* ZrCl4 adsorbed on Ru(0001), with a quarter layer of O in hcp hollows (2×2), coverage 0.99 per nm², intact: rev-vdW-DF2 shortest Zr(adsorbate)-Ru(surface) bond length 2.75 Å